Calculated properties

At the PBEsol (partly with r²SCAN force constants) + T-matrix and Boltzmann transport level, a Zn-for-B substitution in BN (F-43m) (charge +1, 2 unpaired electrons, no free-carrier scattering, 1e20 defects/cm³) (remark: the same calculation in r2SCAN missed its lab check on dopants that give free carriers; leaves out scattering by the defect's spin or reorientation; rough, as its spin state depends on the k-points) shows a mean phonon-defect scattering rate from the mass change alone (3 THz) of 0.55 ns⁻¹, a mean phonon-defect scattering rate from the mass change alone (4 THz) of 2.2 ns⁻¹, a mean phonon-defect scattering rate from the mass change alone (6 THz) of 24 ns⁻¹, a mean phonon-defect scattering rate from the mass change alone (8 THz) of 300 ns⁻¹, a mean phonon-defect scattering rate from the mass change alone (12 THz) of 110 ns⁻¹ and a mean phonon-defect scattering rate from the mass change alone (16 THz) of 68 ns⁻¹.
At the PBEsol on r²SCAN+rVV10 geometries level, the perovskite phase of LaScO3 (Pnma phase, (001) film biaxially strained by 0%, pseudocubic setting with a ≤ b) (remark: this method missed its lab check) shows an optical permittivity along a of 5.13, an optical permittivity along b of 4.99 and an optical permittivity along c of 5.13.
At the ωB97X-D3(BJ) level, gaseous InCl3(thf) (name: trichloro(tetrahydrofuran)indium) shows a zero-point energy of 3.361 eV.
According to transition-state theory on rev-vdW-DF2//r²SCAN+rVV10, the reaction C5H7O2* + H2O → Hacac + OH* at a full inhibitor layer of acetylacetone (enol) (bound by Hacac → C5H7O2* + ½ H2; 2.7 per nm²) on pristine Cu(111) (lateral cell area 1.48 nm², under 10 Pa of gas) (remark: r2SCAN+rVV10 missed its lab check on layers' densities and losses; an upper limit; from a constrained structure, not a true saddle; includes a rearrangement of the surface; with estimated vibrations) has a Arrhenius activation energy of the reaction from the adsorbed state (250 °C) of 0.65 eV and a log10 of the rate constant of the reaction from the adsorbed state in s⁻¹ (250 °C) of 9.4.
At the a collision-limit estimate on PBE0-D3(BJ) level, the gas-phase reaction Sn(OH)3 → Sn(OH)2 + OH (remark: not checked against measurements) shows a log10 of an upper bound on the high-pressure rate constant in s⁻¹ (200 °C) of -3.0, a log10 of an upper bound on the high-pressure rate constant in s⁻¹ (300 °C) of 0.4 and a log10 of an upper bound on the high-pressure rate constant in s⁻¹ (400 °C) of 2.8.
According to rev-vdW-DF2, *Co(CH2CHCH2) → *Co(CH2CHCH) + *H over Co(0001) (remark: this method missed its lab check) has an activation barrier from the adsorbed reactant of 0.60 eV.
According to rev-vdW-DF2, substitutional As on the S site in freestanding 1T-HfS2 monolayer (remark: such values missed their lab check) has a transition level above valence band (+2/+1) of -0.03 eV, a transition level below conduction band (+2/+1) of 1.25 eV, a transition level relative to the vacuum level (+2/+1) of -6.55 eV, a transition level above valence band (+1/0) of 0.24 eV, a transition level below conduction band (+1/0) of 0.98 eV and a transition level relative to the vacuum level (+1/0) of -6.28 eV.
At the DD-RSH-CAM level, a Mo interstitial defect (Mo_i) in monoclinic hafnium oxide (P2_1/c) (remark: a lower state may be missing; less sure for a partly filled d or f shell; this method missed its lab check) shows a transition level above valence band (+5/+4) of 1.77 eV, a transition level below conduction band (+5/+4) of 5.01 eV, a transition level above valence band (+4/+3) of 2.63 eV, a transition level below conduction band (+4/+3) of 4.15 eV, a transition level above valence band (+3/+2) of 3.34 eV and a transition level below conduction band (+3/+2) of 3.44 eV.
According to r²SCAN+rVV10, the reaction SiCl4(g) → SiCl3* + Cl* (dissociative adsorption) at two bonded surface atoms (bare Ge and bare Ge) on otherwise H-terminated Ge(110) (1.36 nm² surface cell) has a Si-Ge distance at the transition state (a bond that the reaction forms) of 2.96 Å, a Cl-Ge distance at the transition state (a bond that the reaction forms) of 2.60 Å, a Si-Cl distance at the transition state (a bond that the reaction breaks) of 2.19 Å and a lower bound on the transition state's imaginary frequency of 104 cm-1.
At the r²SCAN + Boltzmann transport with a constant mean free path level, Zr2Zn (I4/mmm) (cell and coordinates from the r²SCAN meta-GGA) (remark: not checked against measurements; the lattice has imaginary phonons at 295 K in one or more functionals) shows a transverse orbital magnetoresistance Δρ/ρ (averaged over three axes, with field times mean free path at 100 T nm) of 0.93 %, a transverse orbital magnetoresistance Δρ/ρ (averaged over three axes, with field times mean free path at 1000 T nm) of 38 %, a longitudinal orbital magnetoresistance Δρ/ρ (averaged over three axes, with field times mean free path at 100 T nm) of 0.41 % and a longitudinal orbital magnetoresistance Δρ/ρ (averaged over three axes, with field times mean free path at 1000 T nm) of 17 %.
At the r²SCAN+rVV10 level, a single Ru adatom on bare TaC(100) (remark: this method missed its lab check on barriers) shows a hopping diffusion barrier in the easiest direction of 0.160 eV.
At the PBEsol on HSE06 geometries level, a Fe interstitial defect (Fe_i) in zincblende SiGe (F-43m) (an ordered alloy, charge 0, spin 1, about Td symmetry, nucleus: Si with 4 Ge at 2.39 to 2.40 Å, 4.61 Å from the atom with the most spin, mean of 12 alike) shows a net spin on the atom (in its Voronoi cell) of 0.005 electrons.